Formula & System & Method & Result \\
\hline
gaseous Mo(PhEt)(CO)2⁻ & doublet, anion of: dicarbonyl(ethylbenzene)molybdenum & ωB97X-D3(BJ) & shortest center-to-ligand Mo-C distance 1.963 Å; longest Mo(center)–C(ligand) distance 2.301 Å; angle C-Mo-C 85 deg; smallest C-Mo-PhEt angle 132 degrees; largest C-Mo-PhEt angle 133 degrees \\
gaseous Mo(EtCp)H2 & name: (ethylcyclopentadienyl)dihydridomolybdenum & ωB97X-D3(BJ) & shortest center-to-ligand Mo-C distance 2.283 Å; longest Mo(center)–C(ligand) distance 2.388 Å; distance from central Mo to ligand H 1.750 Å; smallest EtCp-Mo-H angle 127 degrees; largest EtCp-Mo-H angle 128 degrees; angle H-Mo-H 94 deg \\